With GGA-PBE, we obtain for tin-site bismuth (Bi_Sn) in rhombohedral ordered Sn₀.₁₂₅Ge₀.₈₇₅ (No. 160) (1 out of 4) (remark: doubtful) an electronic DOS in a window of about ±0.4 eV centered on the Fermi energy of 0.125 states/eV per atom.
With GGA-PBEsol, we obtain for a 2D sheet of HfSe₃ (hafnium triselenide) a CBM depth below vacuum of 5.07 eV.